First-principles data

Formula & Case & Method & Remark & E(+1/0) − E$_{V}$ in terms of the 4H-SiC valence band edge [eV] \\
\hline
near-interface dangling-bond defect on a Si atom bonded to three O atoms, in SiO$_{2}$ on the polar (0001)/(000-1) surfaces of 4H-SiC & 4.6 Å into the amorphous SiO2 from interface 1, the Si face, (0001), of 4H-SiC against SiO2 & TASK & one site in one model; the same calculation in HSE06 missed its lab check & 1.52 \\